Formula, Space group, System, Method, E_vac − EF [eV]
Hf2Ni2Sn, P42/mnm, "(101) surface, 9.7 Å film", r²SCAN, 3.89
MgIrZn, -, "(110) slab, ca. 9 Å thick, outermost magnesium exchanged for indium", r²SCAN, 4.63